SnGeSb2Se2Te3 (Cm), (010) surface, 8.9 Å film by MACE-MPA-0 (machine-learned potential) => surface energy 0.14 J/m²
(010)-oriented intermetallic W$_4$Mo surface (No. 69), slab thickness = 4.5 Å by DFT (PBE) => surface energy 3.02 J/m²
(110)-oriented intermetallic Ru$_2$IrNi$_2$Al$_5$ surface (No. 99), slab thickness = 4.2 Å by PET-OMat-S (machine-learned potential) => surface energy 1.96 J/m²
(010)-oriented GeN$_2$OSi surface (No. 8), slab thickness = 8.9 Å by r2SCAN meta-GGA (remark: doubtful: it includes the strain energy of another functional's geometry) => surface energy 2.04 J/m²
LaIrSi$_3$ (lanthanum iridium silicide) (No. 107), (100) slab, slab thickness = 8.6 Å by PET-MAD-S 1.6 (machine-learned potential) => surface energy 1.29 J/m²
(11$\bar{2}$0)-oriented intermetallic Ti$_2$Co$_3$Al$_3$ surface (No. 160), slab thickness = 6.9 Å by EAM (force field) => surface energy 1.37 J/m²
(110)-oriented intermetallic NiFe surface (No. 99), slab thickness = 7.1 Å by EAM (force field) => surface energy 1.69 J/m²
LaY$_4$N$_5$ (lanthanum yttrium nitride) (No. 166), (11$\bar{2}$0) slab, slab thickness = 5.3 Å by DFT (PBE) => surface energy 2.22 J/m²
(110)-oriented intermetallic ScVMnCo surface (No. 99), slab thickness = 4.1 Å by DFT (PBEsol) (remark: doubtful) => surface energy 2.07 J/m²
(11$\bar{2}$0)-oriented α-FeNaO$_2$ surface (No. 166), slab thickness = 6.1 Å by PET-OMat-S (machine-learned potential) (remark: not the ground state) => surface energy 1.61 J/m²
cassiterite (O$_2$Sn), (100) slab, slab thickness = 9.5 Å by DFT (PBEsol) => surface energy 1.30 J/m²
CdZnSe$_2$ (cadmium zinc selenide) (No. 156), (11$\bar{2}$0) slab, slab thickness = 8.3 Å by r2SCAN meta-GGA => surface energy 0.29 J/m²
LaAgO$_2$ (lanthanum silver oxide) (No. 166), (11$\bar{2}$0) slab, slab thickness = 3.8 Å by PBE+D3(BJ) (remark: doubtful: it includes the strain energy of another functional's geometry) => surface energy 0.80 J/m²
In2GaAlN4 (P3m1), (11-20) surface, 6.7 Å film by DFT (PBE) => surface energy 1.24 J/m²
(11$\bar{2}$0)-oriented AlAs$_2$Ga$_2$P surface (No. 156), slab thickness = 8.0 Å by DFT (PBE) => surface energy 0.64 J/m²
(0001)-oriented intermetallic InAl$_3$ surface (No. 194), slab thickness = 5.1 Å by DFT (PBE) => surface energy 0.45 J/m²
BaPtAs (P213), (001) surface, 10.1 Å film by PET-OMAD-S (machine-learned potential) => surface energy 0.74 J/m²
TaNbC (tantalum niobium carbide) (No. 156), (11$\bar{2}$0) slab, slab thickness = 6.2 Å by DFT (PBE) (remark: doubtful: it includes the strain energy of another functional's geometry) => surface energy 3.47 J/m²
CoB$_4$ (cobalt boride) (No. 58), (010) slab, slab thickness = 8.0 Å by SevenNet-0 (machine-learned potential) => surface energy 3.35 J/m²
(010)-oriented intermetallic HfTi surface (No. 8), slab thickness = 7.6 Å by DFT (PBEsol) => surface energy 2.00 J/m²
(100)-oriented C$_6$MoSi$_2$Ti$_3$ surface (No. 5), slab thickness = 9.7 Å by PET-OMAD-S (machine-learned potential) => surface energy 1.75 J/m²
TiO (P-6m2), (11-20) surface, 4.2 Å film by PBEsol+U (remark: doubtful: it includes the strain energy of another functional's geometry) => surface energy 2.42 J/m²
(10$\bar{1}$0)-oriented 2H-GaP surface, slab thickness = 13.4 Å by PET-OMAD-S (machine-learned potential) => surface energy 0.76 J/m² [experimental value: GaP (zinc-blende, F-43m): surface energy 1.9 J/m² ((110) face)]
LaNiSi$_2$ (lanthanum nickel silicide) (No. 63), (001) slab, slab thickness = 6.2 Å by DFT (PBE) => surface energy 1.33 J/m²
Ta2O5 (Cmmm), (010) surface, 19.5 Å film by MACE-MPA-0 (machine-learned potential) => surface energy 0.69 J/m²
BaCuNiAs$_2$ (barium copper nickel arsenide) (No. 119), (100) slab, slab thickness = 8.4 Å by DFT (PBE) => surface energy 0.62 J/m²
(11$\bar{2}$0)-oriented wurtzite SeZn surface, slab thickness = 11.9 Å by MACE-MPA-0 (machine-learned potential) => surface energy 0.28 J/m² [experimental value: SeZn (F-43m): surface energy 0.6 J/m² ((110) face, fracture energy, fracture experiments)]
MoCrC$_2$ (molybdenum chromium carbide) (No. 164), (10$\bar{1}$0) slab, slab thickness = 9.7 Å by DFT (PBEsol) (remark: doubtful) => surface energy 2.44 J/m²
(11$\bar{2}$0)-oriented CSi$_2$ surface (No. 156), slab thickness = 9.6 Å by DFT (PBEsol) => surface energy 1.40 J/m²
(111)-oriented intermetallic YPb$_3$ surface (No. 221), slab thickness = 17.0 Å by DFT-LDA (remark: doubtful: it includes the strain energy of another functional's geometry) => surface energy 0.62 J/m²
zincite (OZn), (10$\bar{1}$0) slab, slab thickness = 8.4 Å by PBE+D3(BJ)+U (remark: doubtful: it includes the strain energy of another functional's geometry) => surface energy 1.22 J/m²
CaAlAs (calcium aluminum arsenide) (No. 156), (11$\bar{2}$0) slab, slab thickness = 9.9 Å by DFT (PBEsol) => surface energy 0.79 J/m²